Simulation summary

Compound  Space group  Functional  D(E) averaged from about 0.2 eV below to about 0.2 eV above E_F [states/eV per atom]
orthorhombic IrPtCuAl3  Pmmm  DFT-PBE  0.343